First-principles data

We ran rev-vdW-DF2 on Pb2Sn2TeSe3 (space group I4/mmm) (remark: doubtful: it includes the strain energy of another functional's geometry) and found that its excess enthalpy over a mechanical mixture of P4/mmm PbSnTe2 and P4/mmm PbSnSe2 is 27.47 meV/atom.